DFT results

According to PBEsol ΔSCF on r2SCAN+rVV10 geometries, a C atom (bonded to O and 3 C) of intact adsorbed tBuOH on Ir(111) (clean surface) (coverage 0.98 per nm²) (remark: not checked against measurements) has a core-level C 1s binding-energy shift (relative to C bonded to O and 3 C in gaseous tBuOH, after adding the adsorbate-free surface's work function) of -0.24 eV.
According to PBEsol on HSE06 geometries, an O vacancy with added 2 H (charge +4; 0.5 Å into the amorphous InGaZn4O7 from the interface; nearest its centre are H at 0.6 Å, O at 1.0 Å and H at 1.5 Å) in a stack of a-HfO₂/a-InGaZn₄O₇ stack (remark: atoms' shifts narrowly missed their lab check; one small model of the interface; includes a wider rearrangement of the stack; an unsure alignment; atoms move off their sites; the passivant doesn't stay bonded at the defect; the defect has rebonded away from its first site) has a defect-induced initial-state ΔEB(O 1s) for one atom at a distance of 3.0 Å from the defect center of 0.15 eV, a defect-induced initial-state ΔEB(Zn 2p) for one atom at a distance of 3.0 Å from the defect center of 0.44 eV, a defect-induced initial-state ΔEB(Hf 4f) for one atom at a distance of 3.0 Å from the defect center of 0.55 eV, a defect-induced initial-state ΔEB(Zn 2p) for one atom at a distance of 3.1 Å from the defect center of 0.51 eV, a defect-induced initial-state ΔEB(O 1s) for one atom at a distance of 3.1 Å from the defect center of 0.10 eV and a defect-induced initial-state ΔEB(O 1s) for one atom at a distance of 3.2 Å from the defect center of 0.47 eV.
At the LAK on r2SCAN geometries level, an O atom (bonded to 3 Ga at 1.89 to 1.94 Å) in amorphous Ga₂O₃ (defect-free, quenched sample 6) (remark: such values missed their lab check; a learned potential made the glass) shows a C_Q (e²qQ/h) of ¹⁷O of 5.51 MHz.
According to PBEsol (partly with r2SCAN force constants) + T-matrix and Boltzmann transport, Si_O in zinc indium gallium oxide ZnInGaO₄ (R3m) (ordered model, (1 Zn + 3 In)-coordinated O site, charge +4, Si relaxed off the site, like an interstitial beside a vacancy, no free-carrier scattering, 1e20 defects/cm³, averaged over directions) (remark: the same calculation in r2SCAN missed its lab check on dopants that give free carriers; the defect's scattering is probably a little low; the real, disordered material conducts heat much less well; rough, as an atom is too loosely held to be harmonic) has a LTC at 300 K with a 20 nm boundary MFP of 3.56 W/mK, a LTC at 300 K with a 100 nm boundary MFP of 4.91 W/mK and a LTC at 300 K with a 1000 nm boundary MFP of 6.95 W/mK.
At the r2SCAN+rVV10 level, a free-standing (100) film of 6 cation layers cut from body-centred tetragonal (P42/mnm) ZnO (indexed on a 5.5 × 5.5 × 3.3 Å cell, 2×1 cell, with 2 HF taken up on each face per 36 Å² cell) (remark: not checked against measurements) shows a surface stress along the 6.51 Å cell edge (tensile positive) of 0.49 N/m, a surface stress perpendicular to the 6.51 Å cell edge (tensile positive) of 0.86 N/m and a magnitude of the shear component of the surface stress along the 6.51 Å axis of 0.00 N/m.
At the r²SCAN level, a Zn atom (bonded to 4 O; 3.61 Å from the defect) at interstitial H (charge -1; as H on metal; nearest metals Ga at 1.6 Å, Ga at 1.6 Å, Ga at 2.9 Å, Ga at 3.0 Å and Ga at 3.3 Å) in gallium zinc oxide (amorphous, 5 Ga per 1 Zn) (remark: such values missed their lab check; a learned potential made the glass; usually not the lowest form at this charge) shows a nuclear quadrupole coupling constant C_Q of ⁶⁷Zn of 26.2 MHz and a η (EFG) of 0.29.
At the r²SCAN level, the Ti-Al compound TiAl (P4/mmm) (L10 structure, in biaxial tension in (110), equal strains in the plane, free along its normal) (remark: past the first instability in r2SCAN) shows an elastic strain energy per atom under a biaxial strain of 18% of 551.7 meV/atom, an elastic strain energy per atom under a biaxial strain of 20% of 651.6 meV/atom, an elastic strain energy per atom under a biaxial strain of 22% of 753.9 meV/atom, an elastic strain energy per atom under a biaxial strain of 24% of 857.1 meV/atom and an elastic strain energy per atom under a biaxial strain of 26% of 959.9 meV/atom.
At the PBEsol on HSE06 geometries level, vanadium (V, which isn't a vacancy) on Mg's site in MgO (Fm-3m) (charge +2, spin 1/2, about D4h symmetry, nucleus: V with 6 O at 1.90 to 1.99 Å, part of the defect and with the most spin) shows a net unpaired spin inside the atomic Voronoi polyhedron of 0.929 electrons.